DFT results

Sb2Te3 (C2/m), (40-1) surface; r2SCAN+rVV10; surface energy: 0.27 J/m2